Computed values

1. gaseous Se(iPr)Cl, name: chloro(isopropyl)selenium: G0W0@ωB97X-D3(BJ)//ωB97X-D3(BJ) (remark: not checked against measurements) negative of the energy of occupied level 12 relative to vacuum, counted from the highest, degenerate levels grouped 21.6 eV, negative of the energy of occupied level 13 relative to vacuum, counted from the highest, degenerate levels grouped 22.8 eV, negative of the energy of occupied level 14 relative to vacuum, counted from the highest, degenerate levels grouped 25.2 eV, negative of the energy of occupied level 15 relative to vacuum, counted from the highest, degenerate levels grouped 26.2 eV
2. GaP, oxygen–zinc defect pair (O_{P}–Zn_{Ga}), charge -1, spin 1/2, about Cs symmetry, nucleus: P with 4 Ga at 2.35 to 2.38 Å, 2.38 Å from the atom with the most spin, mean of 2 alike: HSE06 hybrid DFT (remark: this charge is never the stable one; the isotropic part lacks core polarization) isotropic hfcc a(³¹P) 114 MHz, axial hyperfine parameter b of phosphorus-31 (with A∥ = a + 2b) 14.4 MHz
3. a-Ga2O3, reaction Ga-O + NH3 → Ga-NH2 + H-O of one molecule with one Ga-O bond, in the pre-reaction complex at one representative 1.84 Å Ga–O bond, attacked Ga coordinated by 4 O, leaving O by 3 Ga at 114° and 114° to that bond: r2SCAN+rVV10 (remark: a learned potential made the glass; other bonds change too) interatomic distance from the attacked Ga center to the leaving-group O 1.85 Å, separation between the Ga under attack and the incoming molecule's N 3.77 Å, distance d(N–H) between the molecule's N and the H being transferred 1.02 Å, O(leaving)–H(transferred) distance 3.34 Å
4. neodymium-doped HfO2 in the polar Pca2_1 phase, Nd on 6.25% of cation sites with compensating V_O on 1.56% of O sites, lattice-matched to the polar phase's (001) plane under 0% biaxial strain, own minimum-energy orientation, cation disorder from a single Hf30Nd2O63 SQS: r2SCAN meta-GGA (remark: not checked against measurements) ΔE vs. polar Pca21 film 0.0 meV per formula unit
5. hydroxylated m-ZrO2(001) surface at a bridging OH coverage of 7.5 nm⁻², band of the Zr-O stretch of OH bonded to two Zr (mixed with the bend of OH bonded to two Zr; one mode per cell) at the reacting site after the step O-H* + MoO2Cl2 → O-MoO2Cl* + HCl, slab model with a cell area of 1.1 nm²: DFT (PBEsol) (remark: not checked against measurements; the product may have lower forms; less sure, as it couples to atoms that were held) infrared intensity per cell for polarization perpendicular to the surface 6.4 km/mol
6. the gas-phase ligand exchange Mo(CH2CHCH2)Cp(CO)2 + Al(C2H5)3 → Mo(C2H5)Cp(CO)2 + Al(CH2CHCH2)(C2H5)2: ωB97X-D3(BJ) length of the reacting Mo–C bond in the first reactant 2.20 Å, first-reactant Mayer bond order for the Mo–C bond that undergoes reaction 1.98, Hirshfeld stockholder charge of the first reactant's molybdenum atom 0.38 e, bond distance d(Al–C) (reactant 2, reacting bond) 1.96 Å, MBO of the reacting Al–C bond in reactant 2 1.03, net atomic charge of Al in the second reactant from Hirshfeld analysis 0.57 e
7. rutile-structured GeO2 (110) surface without adsorbates, etch step *Ge + *OH + HBr(g) → *Ge-Br + H2O(g) (HBr turning OH into H2O; once the site has reacted with 1 HBr), lateral cell size: 1.07 nm²: HSE06-D3(BJ)//r2SCAN+rVV10 (remark: sensitive to the slab's thickness) bottom of the slab's unoccupied states relative to vacuum at the end of the step, with any evolved gas removed -5.94 eV
8. B out-diffusion at the Rh(100) surface, 1.7 × 10¹⁴ B atoms/cm², migration from the most favorable site 2.15–4.3 Å deep to the most favorable one no deeper than 2.15 Å: r2SCAN+rVV10 on rescaled rev-vdW-DF2 geometries (remark: not checked against measurements) overall classical barrier height (ZPE excluded) 1.91 eV
9. α-quartz SiO2(0001) with 9.7 F per nm², etch step (*O)SiF3 + CF4(g) → *OCF3 + SiF4(g) (CF4 breaking the last Si-O back bond; once the site has reacted with 1 HF), 1.44 nm² cell: r2SCAN+rVV10 ΔZPE‡ (relative to the adsorbed state) 0.01 eV, zero-point energy correction to the TS energy with respect to the isolated reactants 0.02 eV, zero-point contribution to the adsorption energy of the reactant 0.01 eV, change in zero-point energy from isolated reactants to isolated products -0.01 eV
10. amorphous oxide of In and Ga in the atomic ratio 1:5, O atom (bonded to 3 Ga; 2.46 Å from the defect) at an O vacancy holding two H (charge 0; as two H on metals; the missing O was bonded to 3 Ga; nearest metals Ga at 2.0 Å, Ga at 2.1 Å, Ga at 2.5 Å, Ga at 3.4 Å and In at 3.5 Å): LAK on r2SCAN geometries (remark: such values missed their lab check; a learned potential made the glass) C_Q (e²qQ/h) of ¹⁷O 4.62 MHz
11. clean GaN(10-10), band of the antisymmetric N-C stretch of CH3 bonded to N (mixed with the rock of CH3 bonded to N; the higher in wavenumber of 2 such; 2 modes per cell) at the reacting site after the step Hf(NMe2)4 → Hf(NMe2)3* + NMe2*, slab model with a cell area of 1.0 nm²: DFT (PBEsol) (remark: the product may have lower forms) mean bond distance of the stretching bonds 1.463 Å
12. bare Cu(111), C atom (bonded to 3 H and C; 6.6 Å above the adsorbate-free surface's top heavy atom) of intact adsorbed Si(OEt)4, coverage 0.67 per nm²: r2SCAN ΔSCF on r2SCAN+rVV10 geometries (remark: not checked against measurements) initial-state part of the C 1s shift (relative to C bonded to 3 H and C in gaseous Si(OEt)4, after adding the adsorbate-free surface's work function) 1.75 eV
13. amorphous In-Zn oxide (In:Zn = 2:1), In atom (bonded to 5 O and 1 H; to 5 O without the defect; 1.98 Å from the defect) at two interstitial H from a split H2 (charge 0; as one H on metal and a hydroxyl; the metals nearest to either H are Zn at 1.8 Å, In at 2.0 Å, Zn at 2.5 Å, In at 2.6 Å and In at 2.6 Å): HSE06 on r2SCAN geometries (remark: such values missed their lab check, which had only other elements; a learned potential made the glass) ¹¹⁵In quadrupole coupling C_Q (eQV_zz/h) -142 MHz
14. the reaction W(CH3)6* → W(CH3)5* + CH3* on Si-terminated tetragonal WSi2(112) precovered with 7.2 H per nm², 1.24 nm² cell: RPBE//rev-vdW-DF2 (remark: any barrier to entering the layer is left out) E_a,app (from the gas-phase reactant) 1.17 eV
15. amorphous oxide of In and Zn in the atomic ratio 5:1, O atom (bonded to 2 In and 1 Zn; 3.00 Å from the defect) at interstitial H (charge -1; as H on metal; nearest metals In at 1.8 Å, In at 1.9 Å, Zn at 2.2 Å, Zn at 3.5 Å and In at 3.5 Å): r2SCAN meta-GGA (remark: such values missed their lab check; a learned potential made the glass; usually not the lowest form at this charge) C_Q (e²qQ/h) of ¹⁷O 3.93 MHz, asymmetry parameter of the nuclear quadrupole interaction 0.37
16. Ga_Al near the a-Al2O3/a-InGa3Zn2O8 interface, 0.3 Å from interface 2 in a-Al2O3, coordinated by 4 O: HSE06 hybrid DFT (remark: one site in one model; involves a charge at which the stack's own anions bond to each other; this method missed its lab check) trap energy E_T − E_V for the +2/0 transition, with respect to the a-InGa3Zn2O8 valence band 1.10 eV, CTL (+2/0) depth below the a-InGa3Zn2O8 CBM 1.76 eV, trap energy E_T − E_V for the +2/0 transition, with respect to the a-Al2O3 valence band 0.73 eV, CTL (+2/0) depth below the a-Al2O3 CBM 4.70 eV